DFT results

Calculations on TmCrS3 [P6_322] (transition: Néel) with r2SCAN fit to orders, Monte Carlo yield a T_N from exchange constants fitted to spin-configuration energies of 70 K.